Calculated properties

According to r²SCAN+rVV10, F-covered Mo(110) at a coverage of 3.6 F atoms/nm², starting from the clean surface (simulation cell with a 0.84 nm² cross-section parallel to the surface) has a mean Bader charge before the modification (surface Mo bonded to 1 F of the added atoms) of -0.07 e, a mean Bader charge after the modification (surface Mo bonded to 1 F of the added atoms) of 0.17 e, a mean length of the intact back bonds to Mo before the modification (surface Mo bonded to 1 F of the added atoms) of 2.695 Å and a mean length of the intact back bonds to Mo after the modification (surface Mo bonded to 1 F of the added atoms) of 2.713 Å. According to r²SCAN+rVV10, hydroxylated bixbyite Y2O3(111) (3.1 bridging OH nm⁻²) after exchange of 1.0 OH nm⁻² for Cl (simulation cell with a 1.94 nm² cross-section parallel to the surface) has a mean Bader charge before the modification (surface Y bonded to 1 Cl of the added atoms) of 2.23 e, a mean Bader charge after the modification (surface Y bonded to 1 Cl of the added atoms) of 2.21 e, a mean length of the intact back bonds to O before the modification (surface Y bonded to 1 Cl of the added atoms) of 2.276 Å and a mean length of the intact back bonds to O after the modification (surface Y bonded to 1 Cl of the added atoms) of 2.266 Å.